We ran r2SCAN on rhombohedral Co3 Pd1 Sb12 [R-3] and found that its elastic constant (C15) is -3.4 GPa. We ran r2SCAN on tetragonal Pt1 Ta1 Zr2 [P4/mmm] (remark: metallic, and in good metals electrons carry most of the heat) and found that its bulk over shear modulus is 4.37, its longitudinal sound speed is 4.15 km/s, its transverse sound speed is 1.74 km/s, its mean sound speed is 1.96 km/s, its Debye temperature is 218 K and its minimum lattice thermal conductivity is 0.59 W/(m K). We ran r2SCAN on tetragonal In3 Li1 Rh4 [I4/mmm] and found that its nearest neighbours (Rh–In) is 2.70 Å and its nearest neighbours (Li–Rh) is 2.72 Å. When C7H9Br4NTi [Aea2] is calculated with r2SCAN+rVV10, the distance to the next valence band is 0.00 eV. When monoclinic Cr1 O15 P5 [Pc] is calculated with r2SCAN+U+rVV10, the electrons per atom (filled shells, Cr 3d) is 4.0, the band centre from the valence band top (filled shells, Cr 3d) is -2.09 eV, the electrons per atom (filled shells, P 3p) is 1.1, the band centre from the valence band top (filled shells, P 3p) is -6.36 eV, the electrons per atom (filled shells, O 2p) is 4.9 and the band centre from the valence band top (filled shells, O 2p) is -3.70 eV. When monoclinic Co3 H2 K2 O10 V2 [C2/m] is calculated with r2SCAN+U shifted to the HSE06 gap, the refractive index at long wavelengths is 1.96, the electronic permittivity is 3.84, the refractive index at 589 nm is 2.02, the birefringence at long wavelengths is 0.021, the birefringence at 589 nm is 0.026 and the Abbe number is 20. When monoclinic C6H16BrN [P2_1] is calculated with r2SCAN+rVV10, the mean Bader basin volume (C) is 8.9 Å³, the mean Bader basin volume (H) is 6.3 Å³, the mean Bader basin volume (N) is 10.2 Å³ and the mean Bader basin volume (Br) is 42.4 Å³. We ran r2SCAN+U+rVV10 shifted to the HSE06 gap on rhombohedral Br8 K3 Mn1 Na3 [R-3m] and found that its refractive index at long wavelengths is 1.67, its electronic permittivity is 2.80, its refractive index at 589 nm is 1.70, its birefringence at long wavelengths is 0.004, its birefringence at 589 nm is 0.004 and its Abbe number is 35. We ran r2SCAN+rVV10 on orthorhombic Cs2 In1 P1 [Amm2] and found that its electron mass (along a) is 0.50 m_e, its electron mass (along c) is 2.0 m_e and its electron mass (along b) is 2.1 m_e. We ran r2SCAN on tetragonal Al1 Ni12 Sn3 [P4/mmm] and found that its mean Bader charge (Ni) is -0.31 e, its mean Bader charge (Al) is 1.99 e and its mean Bader charge (Sn) is 0.58 e. We ran r2SCAN+rVV10 on monoclinic Cr1 Sb2 Se4 [C2/m] and found that its theoretical band gap with spin-orbit coupling is 0.00 eV. We ran r2SCAN on rhombohedral Hf3 N8 Sc4 Ti1 [R-3m] and found that its plasma frequency is 5.47 eV, its rms Fermi velocity is 7.11 ×10⁵ m/s, its resistivity times mean free path is 12.4 ×10⁻¹⁶ Ω m², its lowest plasma frequency is 5.30 eV, its highest plasma frequency is 5.55 eV and its resistivity times mean free path along best axis is 12.2 ×10⁻¹⁶ Ω m².